Computed values

initially bare m-HfO2(-111) in which O has been exchanged for S, 6.9 per nm², recoil ejection of Hf from the surface, kick along the outward normal to the Hf atom, which has 5 Hf-S bonds to the surface and lies 1.21 Å below the highest atom, 1.31 nm² cell at 0 K, one trajectory after a recoil of 16.09 eV, the departing fragment being the kicked atoms with any ligands that hung on them, less any that have broken away by r²SCAN molecular dynamics → total on-site magnetic moment of the departing fragment's atoms at 109.37 fs 0.00 Bohr magnetons, total on-site magnetic moment of the departing fragment's atoms at 133.37 fs 0.00 Bohr magnetons, total on-site magnetic moment of the departing fragment's atoms at 232.68 fs 0.08 Bohr magnetons